DFT results

Formula  Symmetry  Case  Method  Remark  Result  experimental value
ScIn2GaO6 (scandium indium gallium oxide)  R3  neutral Ga-on-In antisite defect (Ga_In) (site 2 of 2), 40-atom supercell, referenced to the pure elements  PET-OMat-S (machine-learned potential)  -  energy of formation -0.3 eV  -
chalcopyrite zinc tin phosphide  -  -  MACE-MPA-0+D3(BJ) (machine-learned potential)  -  frequency of the highest optical mode at Γ in the computed cell 341.4 cm-1  -
GeTe (germanium monotelluride)  -  Ga-on-Ge substitution (Ga_Ge) in a sheet, 25% Ga-doped  r2SCAN meta-GGA  doubtful  workfunction 4.3 eV  -
WGeSi  Fmm2  (010) surface plane, 14.0 Å thick layer  DFT (PBE)  -  surface energy 1.9 J/m2  -
TiWCN  P3m1  -  PET-MAD-S 1.6 (machine-learned potential)  -  arithmetic mean of the Voigt and Reuss shear moduli 198.8 GPa; polycrystalline Young's modulus (Hill) 477.5 GPa; single-crystal elastic constant C11 526.3 GPa; single-crystal elastic constant C12 125.5 GPa; single-crystal elastic constant C13 111.3 GPa; single-crystal elastic constant C33 651.9 GPa  -
Si2CGe  P3m1  B-on-C substitution (B_C) (site 2 of 2), 12.5% B-doped  r2SCAN meta-GGA  doubtful  density of states within about 0.4 eV of the Fermi energy 0.086 states/eV per atom  -
InGa2P2As  P3m1  S-on-P substitution (S_P) (next to 4 Ga), 1 of 8 replaced  DFT (PBEsol)  doubtful  total spin magnetic moment of the cell 0.215 Bohr magnetons; maximum site-projected spin moment 0.018 Bohr magnetons  -
zinc-blende indium(III) nitride  -  (110) surface plane, 8.9 Å thick layer  HSE06 hybrid DFT  -  calculated Eg (direct) 1.132 eV  bulk InN (zincblende, F-43m): band gap = 0.61 eV (direct)
ordered W0.5Mo0.5Se2  P-3m1  neutral Se-on-W antisite defect (Se_W), supercell size: 36 atoms  PBE+D3(BJ)  doubtful  total spin magnetic moment of the cell 0.456 Bohr magnetons; maximum site-projected spin moment 0.104 Bohr magnetons  -
VTaC2 (vanadium tantalum carbide)  P4/mmm  -  DFT (PBEsol)  -  density of states within about 0.4 eV of the Fermi energy 0.504 states/eV per atom  -
ZrSiN2O  Cc  -  MACE-MPA-0+D3(BJ) (machine-learned potential)  -  compression modulus 119 GPa  -
ordered Zn0.75Cd0.25S0.5Se0.5  Fmm2  -  DFT (PBE)  -  ΔEf -0.7 eV/atom  -
VSb2 (vanadium diantimonide)  I4/mcm  -  DFT-LDA  doubtful: it includes the strain energy of another functional's geometry  ΔEf -0.1 eV/atom  -
ScTaGe4  F222  (110) surface, 4.5 Å film  PET-OMat-S (machine-learned potential)  -  surface energy 1.0 J/m2  -
4H-zinc sulphide  -  Ga-on-Zn substitution (Ga_Zn) (site 1 of 2), 1 of 16 replaced  DFT (PBEsol)  doubtful: the moment doesn't fit the electron count, so bands are partly filled on this k-mesh  calculated largest spacing between adjacent energy levels near the Fermi level 1.613 eV; calculated E_LUMO − E_HOMO 0.000 eV  undoped ZnS (4H, P63mc): band gap = 3.85 eV
InGaAl2N4  I-4  (100) surface, 9.1 Å film  DFT (PBEsol)  -  surface energy 2.6 J/m2  -